DFT results

We ran DFT-LDA on tetragonal MnSnZn (space group No. 129) (remark: not the ground state) and found that its density of states within about 0.2 eV of the Fermi level is 0.784 states/eV per atom, its spin polarisation near the Fermi level is -30.45 % and its largest spin moment on one atom is 2.572 μB.